Calculated properties

| Crystal | Theory | Remark | 300 K min. thermal conductivity (Cahill-Pohl) [W/mK] | Cahill-Pohl minimum thermal conductivity at high temperature [W/mK] | Longitudinal sound velocity [km s⁻¹] | Transverse sound velocity v$_t$ [km s⁻¹] |
|---|---|---|---|---|---|---|
| a-HfO$_2$–WO$_3$ (83 mol% HfO$_2$, 17 mol% WO$_3$) | r²SCAN+rVV10 | a learned potential made the glass | 0.80 | 0.86 | 4.21 | 2.25 |
| a-(SiO$_2$)$_{0.65}$(Y$_2$O$_3$)$_{0.159}$(La$_2$O$_3$)$_{0.115}$(ZrO$_2$)$_{0.076}$ | r²SCAN+rVV10 | a learned potential made the glass | 0.94 | 1.1 | 5.26 | 2.83 |
| a-Si$_{0.62}$Mg$_{0.38}$O$_{0.57}$N$_{0.7}$ | r²SCAN+rVV10 | a learned potential made the glass | 1.4 | 1.9 | 8.14 | 4.65 |
| melt-quenched amorphous Ta$_{0.61}$Bi$_{0.39}$O$_{2.11}$ | r²SCAN+rVV10 | a learned potential made the glass | 0.63 | 0.66 | 3.39 | 1.84 |
| a-(SiO$_2$)$_{0.345}$(Ga$_2$O$_3$)$_{0.149}$(ZnO)$_{0.287}$(WO$_3$)$_{0.218}$ | r²SCAN+rVV10 | a learned potential made the glass | 0.78 | 0.84 | 4.15 | 2.31 |
| a-SiO$_{0.35}$N$_{1.1}$ | r²SCAN+rVV10 | a learned potential made the glass | 1.5 | 2.3 | 9.48 | 5.47 |
| a-(ZnO)$_{0.765}$(Ga$_2$O$_3$)$_{0.235}$ | r²SCAN+rVV10 | a learned potential made the glass | 0.96 | 1.1 | 5.13 | 2.56 |
| a-C$_{64}$Si$_{19}$B$_{17}$ (ρ = 2.982 g/cm³) | r²SCAN+rVV10 | a learned potential made the glass | 1.8 | 3.6 | 12.2 | 7.07 |
| amorphous Si–Zn–O (24 at.% Si, 14.1 at.% Zn and 62 at.% O) | r²SCAN+rVV10 | a learned potential made the glass | 0.94 | 1.1 | 5.09 | 2.87 |
| a-ZnO–SnO$_2$–In$_2$O$_3$ (63 mol% ZnO, 28.3 mol% SnO$_2$, 8.7 mol% In$_2$O$_3$) | r²SCAN+rVV10 | a learned potential made the glass | 0.93 | 1.0 | 5.06 | 2.54 |
| a-Si$_{43}$N$_{31}$H$_{26}$ (ρ = 2.495 g/cm³) | r²SCAN+rVV10 | a learned potential made the glass | 1.5 | 2.0 | 8.37 | 4.79 |
| a-Ge$_{23}$Sb$_{20}$Te$_{19}$S$_{38}$ (at.%) | r²SCAN+rVV10 | a learned potential made the glass; its conductivities tend to be high | 0.31 | 0.31 | 2.52 | 1.41 |